Computed values

At the DFT-PBE level, N-site O in willemite-II Si3N4 in I-43d, cubic (1-in-16 replacement) shows an energy of substitution of 0.80 eV.
According to PBE+D3(BJ), neutral antisite Sb on the Se sublattice (3-fold site) in Sb2Se2Te in R3m, rhombohedral (vs. pure elements, 35 atoms/cell) has a formation energy of 0.98 eV.
According to PBE+D3(BJ), a 2D sheet of VS2 in P-3m1, trigonal (N = 2 layers) has a work function φ of 5.50 eV.
According to PET-OMat-S (machine-learned potential), Li substituting for Mg in CaMg2Bi2 in P-3m1 (1 in 12) has an energy of substitution of -0.11 eV.
At the PET-OMAD-S (machine-learned potential) level, a neutral As vacancy in In2PAs in P-4m2, tetragonal (vs. pure elements, 32 atoms/cell) shows a formation energy of 2.25 eV.
According to RPBE, AlInPAs in Pm, monoclinic has a directional harmonic mean hole mass ⟨1/mh*⟩⁻¹ of 0.210 m_0.
According to DFT-PBE, a neutral Sn vacancy in L12 Pd3Sn in Pm-3m, cubic (simulation box of 32 atoms) has a mean radial shift ⟨Δr⟩ of the defect's first neighbours (negative if inward) of -0.012 Å and a largest host-atom relaxation distance of 0.012 Å.
According to PBE0@PBE, a neutral Ge-on-Si antisite (site 1 of 2) in GeSi3O8 in C2 (24-atom cell) has a calculated widest band gap in the vicinity of the Fermi level of 7.163 eV and a calculated HOMO-LUMO gap of 7.163 eV.
According to DFT-PBEsol, Co2Pt3Ni in C2/m, monoclinic has a density of states within about 0.2 eV of the Fermi energy of 1.094 states/eV per atom, a degree of spin polarisation around EF of -63.78 % and a largest atomic spin magnetic moment of 1.865 Bohr magnetons.
According to SevenNet-0 (machine-learned potential), tetragonal WO3 in P4/nmm, tetragonal has a C44 of 56.75 GPa, a Poisson's ratio (Hill) of 0.292, a longitudinal sound speed in the polycrystalline material of 6.867 km/s, a S-wave velocity of the polycrystalline material of 3.719 km/s and a θD from elastic constants of 507.3 K. As measured, WO3 (phase not stated) has a Debye temperature of 380 K (1 to 55 K, calorimetric, heat capacity).
At the DFT-PBE level, ZrTi2C3 in P-3m1, trigonal shows an average volume per atom of 11.1 Å³/atom.
According to DFT (LDA), a (110) slab of zinc-blende GaAs in F-43m, cubic (16.3 Å thick) (remark: doubtful: it includes the strain energy of another functional's geometry) has an E_surf of 0.79 J/m2. As measured, it has a surface energy of 0.87 J/m² ((110) face, fracture energy, fracture experiments).
According to DFT-PBE, Al-site Ge in NiCuAl in P3m1, trigonal (with 25% germanium) has a density of states within about 0.4 eV of the Fermi energy of 0.579 states/eV per atom.
At the r2SCAN+D3(BJ) level, CSi3 in R3m, rhombohedral (remark: doubtful) shows a density of states within about 0.4 eV of the Fermi energy of 0.167 states/eV per atom.
At the PET-OMat-S (machine-learned potential) level, a (100) slab of HfTiO4 in P-421m, tetragonal (7.1 Å thick) shows an E_surf of 0.95 J/m2.
At the PET-OMAD-S+D3(BJ) (machine-learned potential) level, Ge-site In (4-fold site) in Ge2Si7C3 in Cm, monoclinic (1-in-6 replacement) shows an energy of substitution of 1.24 eV.